First-principles data

Ca1 Rh2 V1 (P4/mmm, no. 123) by r2SCAN meta-GGA → heat of formation -0.4 eV atom⁻¹
Cs2Mn3Se4 (Ibam) by r²SCAN+rVV10 → volume per atom 29 Å^3/atom
Al1 Cu1 Ni1 Y1 (R3m, no. 160) by r2SCAN meta-GGA → reflectance (λ = 450 nm) 53 %, reflectance (λ = 550 nm) 53 %, reflectance (λ = 633 nm) 55 %, reflectance (λ = 650 nm) 57 %
Al2 S4 Zn1 (I-42m, no. 121) by r²SCAN + SOC → SOC-induced valence-band spin splitting 0.00 meV, spin-orbit-induced spin splitting in the conduction band 0.00 meV
C4 La3 Ru1 (C2/m, no. 12) by r2SCAN meta-GGA → abs. cross section per particle volume (small sphere in water, 400–700 nm) 21 μm²/μm³, abs. cross section per particle volume (small sphere in water, 700–1350 nm) 6.2 μm²/μm³
Fr2 O12 Te3 Zr1 (R-3m, no. 166) by r2SCAN meta-GGA → energy separation between the two highest valence bands 0.00 eV
O8 Rb1 S2 Sb1 (R32, no. 155) by r2SCAN meta-GGA → volume per atom 15 Å^3/atom
Al3 Cu2 Hf2 Ni1 Ti1 (Amm2, no. 38) by r2SCAN meta-GGA → Cu 3d orbital occupancy per atom 9.6, band center ε_3d − E_F of occupied Cu states -3.73 eV, Al 3p orbital occupancy per atom 2.6, band center ε_3p − E_F of occupied Al states -3.19 eV